Computed values

Task: estimate the DFT (PBEsol) result for neutral tin on the platinum site (11-fold site) in AlPt5Sn in P4/mmm, #123 (relative to the pure elements, supercell of 28 atoms).
Answer: ΔE_f -0.2 eV

Q: What does DFT (PBEsol) give for the (010) face of CaIrMg2 in Cmcm, #63 (10.2-Å-thick slab)?
A: The electron work function is 2.6 eV.

Task: estimate the DFT (PBEsol) result for LaNi2BiSb in P4/nmm.
Answer: atomic volume 21 Å^3/atom

Q: What does r2SCAN meta-GGA give for substitutional antimony on the bismuth site (site 3 of 3) in BiO4Te in P1, #1 (on 1 of 8 sublattice sites)?
A: The energy of substitution is 0.1 eV.

Q: What does HSE12 give for the (110) face of Rh2Sn in Pnma, #62 (10.0-Å-thick slab) (remark: doubtful: it includes the strain energy of another functional's geometry)?
A: The specific surface energy is 1.8 J/m^2.

Q: What does r2SCAN+SOC give for the (11-20) surface of Ti4InGeC2 in P-6m2 (7.7 Å film)?
A: The mean density of states in a window of roughly ±0.2 eV centred on E_F is 0.555 states/eV per atom.

Q: What does HSE06 hybrid DFT give for P substituting for S in LiAgAl2S4 in I-4 (1 in 16)?
A: The energy of substitution is 2.6 eV.

Q: What does r2SCAN+SOC give for a neutral Pt vacancy (site 2 of 4) in Sr3Pt8Zn in Cm (36-atom cell, from the pure elements) (remark: doubtful: it includes the strain energy of another functional's geometry)?
A: The ΔE_f is 2.1 eV.

Q: What does BEEF-vdW give for the (0001) surface of TiCo3 in R-3m (6.1 Å film) (remark: doubtful)?
A: The electron work function is 4.9 eV.

Q: What does r2SCAN+D3(BJ)-ATM give for substitutional chlorine on the sulfur site (site 2 of 3) in Hf3S3Se7Sn2 in P3m1, #156 (on 1 of 9 sublattice sites) (remark: doubtful)?
A: The calculated max. energy gap near E_F is 0.504 eV.

Task: estimate the r2SCAN meta-GGA result for the (101) face of As2CsRu2 in I4/mmm, #139 (7.7-Å-thick slab).
Answer: specific surface energy 1.1 J/m^2

Task: estimate the SG4 result for substitutional lead on the silicon site in Al4CaIrSi2 in P4/mmm, #123 (on 1 of 8 sublattice sites).
Answer: mean density of states in a window of roughly ±0.4 eV centred on E_F 0.232 states/eV per atom

Task: estimate the r2SCAN meta-GGA result for Ni5Pd3 in Cmmm, #65.
Answer: net spin moment 0.6 μB/atom

Q: What does DFT (PBEsol) give for the (010) surface of AgCuAl in P21/m (8.8 Å film)?
A: The specific surface energy is 1.1 J/m^2.

Q: What does DFT (PBEsol) give for Sc4Ru3Co in I4/mmm?
A: The mean density of states in a window of roughly ±0.4 eV centred on E_F is 0.879 states/eV per atom.

Q: What does r2SCAN meta-GGA give for the (11-20) face of Co3NiPd3 in R3m, #160 (6.5-Å-thick slab)?
A: The mean density of states in a window of roughly ±0.2 eV centred on E_F is 0.751 states/eV per atom, the spin polarization near the Fermi level is -56.43 % and the largest local magnetic moment (spin contribution) is 2.166 μ_B.

Q: What does PET-MAD-S 1.6 (machine-learned potential) give for AlGa2N4Sc in Pm, #6?
A: The atomic volume is 12 Å^3/atom.

Task: estimate the PET-OMat-S (machine-learned potential) result for the (100) face of IrRhW2 in I4/mmm, #139 (3.9-Å-thick slab).
Answer: specific surface energy 3.0 J/m^2

Task: estimate the HSE06 hybrid DFT result for the (10-10) face of IrNi5 in P-62m, #189 (15.0-Å-thick slab).
Answer: net spin moment 0.9 μB/atom

Experimentally, MoNiP (P-62m) has a band gap of 0 eV (Fe2P type, a metal, no gap).
Task: estimate the HSE06 hybrid DFT result for MoNiP in P-62m, #189.
Answer: calculated VBM–CBM gap 0.0 eV

Task: estimate the r2SCAN meta-GGA result for the (11-20) face of Eu2IP in R-3m, #166 (6.4-Å-thick slab).
Answer: mean density of states in a window of roughly ±0.2 eV centred on E_F 1.074 states/eV per atom, spin polarization near the Fermi level 100 % and largest local magnetic moment (spin contribution) 6.922 μ_B

Task: estimate the WC result for a neutral vacancy on the selenium sublattice (site 1 of 3) in Hg7Se3Te4 in Cm, #8 (relative to the pure elements, supercell of 42 atoms) (remark: doubtful: it includes the strain energy of another functional's geometry).
Answer: ΔE_f 2.4 eV

Q: What does DFT (PBEsol) give for the (10-10) face of CrFe3Sb4 in P-3m1, #164 (6.8-Å-thick slab)?
A: The electron work function is 4.6 eV.

Q: What does DFT (PBEsol) give for neutral scandium on the indium site (site 1 of 2) in Cl6In2NaSc in R3, #146 (relative to the pure elements, supercell of 30 atoms)?
A: The ΔE_f is -0.6 eV.

Task: estimate the RPA@PBEsol result for Mn2NiPd in P4/mmm, #123 (remark: doubtful: it includes the strain energy of another functional's geometry).
Answer: energy relative to the composition-weighted average of MnPd and MnNi in their P4/mmm forms 56.44 meV/atom

Q: What does PET-OMAD-S (machine-learned potential) give for the (110) face of CuHfSc2 in P4/mmm, #123 (6.7-Å-thick slab)?
A: The specific surface energy is 1.3 J/m^2.

Q: What does DFT-LDA give for orthorhombic Co2Si?
A: The net spin moment is 0.1 μB/atom.

Task: estimate the r2SCAN meta-GGA result for the (001) face of Ag3In in Pmmn, #59 (15.3-Å-thick slab).
Answer: electron work function 4.3 eV

Q: What does DFT (PBEsol) give for a neutral vacancy on the potassium sublattice (next to 4 Bi, 1 K, 3 Na and 3 Rb) in Bi2K3Na2Rb in P3m1, #156 (relative to the pure elements, supercell of 32 atoms)?
A: The ΔE_f is 1.1 eV.

Q: What does DFT (PBEsol) give for Hf4Mn2FeCo5 in C2/m?
A: The net spin moment is 0.5 μB/atom.

Task: estimate the DFT (PBEsol) result for a (100) thin film of PSiTa (~8 Å thick, indexed on the ordered crystal's axes).
Answer: a-axis length 3.400 Å, unit-cell edge length b 7.688 Å, average nearest-neighbor distance 2.493 Å and height difference Δz between the highest and lowest atoms 7.005 Å

Q: What does WC give for the (100) face of Cu4Ni4Rh in I4/mmm, #139 (7.6-Å-thick slab) (remark: doubtful: it includes the strain energy of another functional's geometry)?
A: The specific surface energy is 2.5 J/m^2.